Computed values

At the HSE06 level, rhombohedral Sc-Rh-Pd-Ga compound Sc<sub>4</sub>RhPd<sub>2</sub>Ga in R-3m, no. 166 (remark: doubtful: it includes the strain energy of another functional's geometry) shows an E<sub>form</sub> of -1.00 eV per atom.
According to r²SCAN, the point defect P<sub>O</sub> (site 1 of 4) in orthorhombic B<sub>2</sub>CsO<sub>6</sub>Ta in Pmn2<sub>1</sub>, no. 31 (substituted fraction x = 1/24) has a net magnetic moment of the simulation cell (spin only) of 1 Bohr magnetons and a maximum local spin moment of 0.508 Bohr magnetons.
At the HSE12 level, the (100) tetragonal HgLi<sub>2</sub>Se<sub>4</sub>Si surface in I-42m, no. 121 (14.3 Å thick film) shows a computed E<sub>gap</sub> of 1.97 eV.
At the LDA level, the point defect Bi<sub>Sb</sub> (6-fold site) in hexagonal YPd<sub>6</sub>Sb<sub>4</sub> (yttrium palladium antimonide) in P-6m2, no. 187 (substituted fraction x = 1/12) (remark: doubtful: it includes the strain energy of another functional's geometry) shows a substitutional energy of 0.61 eV.
At the PBEsol level, the point defect Ti<sub>Mo</sub> in wolframite-type MgMoO<sub>4</sub> (substituted fraction x = 1/4) shows a substitutional energy of 1.58 eV.
According to PBEsol, a (010)-oriented film of Pt-Pd-Bi compound PtPd<sub>4</sub>Bi (roughly 8 angstroms thick, using the ordered phase's crystallographic axes) has a vacuum work function of 4.87 eV.
At the LAK level, monoclinic CSi<sub>2</sub> in P2/m, no. 10 shows a density of states within about 0.4 eV of the Fermi energy of 0.099 states/eV per atom.
According to TASK, scheelite-type GeO<sub>4</sub>Zr has a computed largest gap near E<sub>F</sub> of 5.364 eV and a computed energy gap between occupied and unoccupied states of 5.364 eV.
At the LDA level, the (101) tetragonal SSiY<sub>2</sub> surface in I4<sub>1</sub>/amd, no. 141 (10.1 Å thick film) shows a vacuum work function of 4.13 eV.
At the PBEsol level, orthorhombic Ge<sub>2</sub>In<sub>8</sub>SSb<sub>4</sub>Se in Amm2, no. 38 shows a computed E<sub>gap</sub> of 0.00 eV.
According to PBEsol+DMFT, the point defect Ta<sub>Nb</sub> (site 2 of 2) in trigonal MoNb<sub>2</sub>Se<sub>4</sub>Te<sub>2</sub> in P3m1, no. 156 (25% Ta doping) has a largest local d moment surviving at long times in the paramagnet of 0.322 Bohr magnetons and a largest instantaneous d-electron local moment of 1.800 Bohr magnetons.
According to PBEsol, the point defect Ga<sub>Sn</sub> (site 2 of 3) in tetragonal Ir-Sn compound Ir<sub>5</sub>Sn<sub>7</sub> in I4mm, no. 107 (substituted fraction x = 1/21) has a substitutional energy of 0.14 eV.
At the HSE06 level, the point defect Nb<sub>W</sub> in monoclinic CuWO<sub>4</sub> (copper tungsten oxide) in P2<sub>1</sub>/c, no. 14 (substituted fraction x = 1/4) (remark: not the ground state) shows a computed largest gap near E<sub>F</sub> of 0.705 eV, a computed energy gap between occupied and unoccupied states of 0.705 eV, a net magnetic moment of the simulation cell (spin only) of 5 Bohr magnetons and a maximum local spin moment of 1.080 Bohr magnetons. Experimentally, undoped CuWO4 (P-1) has a band gap of 2.25 eV.
At the HSE06 level, Mg2ZnAl3Sb3Te3 in Cm (remark: doubtful) shows a CBM effective mass of 0.12 m_e.
At the PBEsol+D3(BJ) level, a 2D slab of monoclinic InAlS<sub>3</sub> (indium aluminum sulfide) in C2/m, no. 12 (2-layer stack) shows an ionisation energy of 6.85 eV.
According to HSE06, the neutral point defect Sr<sub>Li</sub> in trigonal Li<sub>2</sub>BaSrSb<sub>2</sub> (lithium barium strontium antimonide) in P-3m1, no. 164 (24 atoms/cell) has a computed largest gap near E<sub>F</sub> of 1.280 eV and a computed energy gap between occupied and unoccupied states of 0.000 eV.